Computed values

According to PBEsol + Landauer transport, the H-decorated Σ19 (116)/[1-10] STGB in BCC Mo (interstitial solute, 1.63×10¹⁴ atoms/cm²) (remark: the same calculation in r2SCAN missed its lab check on pure metals' clean boundaries; may not be converged) has an additional specific resistance due to the solute of -0.010 fΩ m², an area-normalized resistance of 0.810 fΩ m², a mean electron reflection probability of 50.7 % and a G/A (Landauer) of 0.6264 ×10¹⁵ S/m².

At the LAK + Landauer transport level, H at the (11-21)[1-100] symmetric tilt grain boundary in hcp Ru (interstitial solute, 1.19×10¹⁴ atoms/cm²) (remark: the same calculation in r2SCAN missed its lab check on pure metals' clean boundaries; the solute hardly binds there; the solute's site lies off the boundary plane; may not be converged) shows an additional specific resistance due to the solute of 0.010 fΩ m², an area-normalized resistance of 0.408 fΩ m², a mean electron reflection probability of 39.1 % and a G/A (Landauer) of 0.9566 ×10¹⁵ S/m².

At the r2SCAN + Landauer transport level, a Σ = 13 (431)[-111] symmetrical tilt grain boundary decorated with nitrogen in face-centred cubic Cu (interstitial solute, 3.07×10¹⁴ atoms/cm²) (remark: this method missed its lab check on pure metals' clean boundaries; the solute changed the boundary's structure; may not be converged) shows an additional specific resistance due to the solute of 0.437 fΩ m², an area-normalized resistance of 0.579 fΩ m², a mean electron reflection probability of 40.1 % and a G/A (Landauer) of 0.6926 ×10¹⁵ S/m².

According to PBEsol + Landauer transport, Si at the Σ5 (210)[001] symmetric tilt grain boundary in fcc Rh (dopant on Rh site, 3.1 dopant atoms/nm²) (remark: the same calculation in r2SCAN missed its lab check on pure metals' clean boundaries; the solute changed the boundary's structure; may not be converged) has an additional specific resistance due to the solute of 0.228 fΩ m², an area-normalized resistance of 0.546 fΩ m², a mean electron reflection probability of 56.1 % and a G/A (Landauer) of 1.028 ×10¹⁵ S/m².